## InSbSe3, 2D sheet
DFT-PBEsol results
work function: 5.42 eV